{"compound": "gas-phase reaction BCl2(NiPr2)⁻ → BCl2⁻ + NiPr2", "method": "ωB97M-V//ωB97X-D3(BJ)", "remark": "not checked against measurements; the ion is at best metastable; a dipole-bound anion wouldn't show in this basis", "dissociation energy at 0 K [eV]": 3.23}
{"compound": "gas-phase dissociation Pt(CO)3(CNMe)⁺ → Pt(CO)3 + CNMe⁺", "system": "CNMe: methyl isocyanide", "method": "ωB97M-V//ωB97X-D3(BJ)", "remark": "not checked against measurements", "dissociation energy at 0 K [eV]": 4.92}
{"compound": "gas-phase dissociation PtCl2(tmeda)⁻ (in loosely held pieces) → PtCl(tmeda) + Cl⁻", "system": "tmeda: tetramethylethylenediamine", "method": "ωB97M-V//ωB97X-D3(BJ)", "remark": "not checked against measurements", "dissociation energy at 0 K [eV]": 1.05}
{"compound": "gas-phase dissociation NbCl5(thf)⁻ → NbCl5⁻ + THF", "system": "thf: tetrahydrofuran", "method": "ωB97M-V//ωB97X-D3(BJ)", "remark": "not checked against measurements", "dissociation energy at 0 K [eV]": 0.67}
{"compound": "gas-phase dissociation Pd(OH)(Me-amd)⁻ → Pd(OH) + Me-amd⁻", "system": "Me-amd: N,N'-dimethylacetamidinato", "method": "ωB97M-V//ωB97X-D3(BJ)", "remark": "not checked against measurements", "dissociation energy at 0 K [eV]": 2.34}
{"compound": "gas-phase dissociation Ti(tBu)(OMe)3⁺ → Ti(tBu)(OMe)2⁺ + OCH3", "method": "ωB97M-V//ωB97X-D3(BJ)", "remark": "not checked against measurements", "dissociation energy at 0 K [eV]": 3.29}
{"compound": "the gas-phase dissociation Y(NMe2)2(OH)⁺ → Y(NMe2)2 + OH⁺", "method": "ωB97M-V//ωB97X-D3(BJ)", "remark": "not checked against measurements", "dissociation energy at 0 K [eV]": 11.50}
{"compound": "gas-phase dissociation Co(vtms)(CO)(NO)⁻ → Co(vtms)(CO)⁻ + NO", "system": "vtms: vinyltrimethylsilane", "method": "ωB97M-V//ωB97X-D3(BJ)", "remark": "not checked against measurements; the double hybrid and the other functionals disagree; spin-contaminated; a ground state's spin is unsure", "dissociation energy at 0 K [eV]": 2.03}
{"compound": "gas-phase dissociation MnCp(CO)2(PH3)⁻ (in loosely held pieces) → MnCp(CO)(PH3)⁻ + CO", "method": "ωB97M-V//ωB97X-D3(BJ)", "remark": "not checked against measurements; the double hybrid and the other functionals disagree", "dissociation energy at 0 K [eV]": 1.23}
{"compound": "the gas-phase dissociation MnCp(CO)2(OH2)⁺ → Mn(CO)2(OH2)⁺ + Cp", "method": "ωB97M-V//ωB97X-D3(BJ)", "remark": "not checked against measurements; the double hybrid and the other functionals disagree", "dissociation energy at 0 K [eV]": 3.08}
{"compound": "gas-phase dissociation TeMe(NHtBu)⁻ → TeMe⁻ + NHtBu", "method": "ωB97M-V//ωB97X-D3(BJ)", "remark": "not checked against measurements", "dissociation energy at 0 K [eV]": 0.42}
{"compound": "gas-phase dissociation Zr(SiMe3)(OMe)3⁺ → Zr(OMe)3 + SiMe3⁺", "method": "ωB97M-V//ωB97X-D3(BJ)", "remark": "not checked against measurements", "dissociation energy at 0 K [eV]": 1.75}
{"compound": "gas-phase dissociation SeCl(NHtBu)⁻ (in loosely held pieces) → Se(NHtBu) + Cl⁻", "method": "ωB97M-V//ωB97X-D3(BJ)", "remark": "not checked against measurements", "dissociation energy at 0 K [eV]": 0.81}
{"compound": "gas-phase dissociation Zr(NH2)(NMe2)2⁺ → Zr(NH2)(NMe2) + NMe2⁺ (rearranged)", "method": "ωB97M-V//ωB97X-D3(BJ)", "remark": "not checked against measurements; a ground state's spin is unsure; spin-contaminated", "dissociation energy at 0 K [eV]": 4.35}
{"compound": "the gas-phase dissociation VEt4⁻ → VEt3⁻ (rearranged) + C2H5", "method": "ωB97M-V//ωB97X-D3(BJ)", "remark": "not checked against measurements", "dissociation energy at 0 K [eV]": 2.60}
{"compound": "gas-phase dissociation W(vtms)(CO)4⁺ (rearranged) → W(vtms)(CO)3⁺ + CO", "system": "vtms: vinyltrimethylsilane", "method": "ωB97M-V//ωB97X-D3(BJ)", "remark": "not checked against measurements; far from the other functionals", "dissociation energy at 0 K [eV]": 1.28}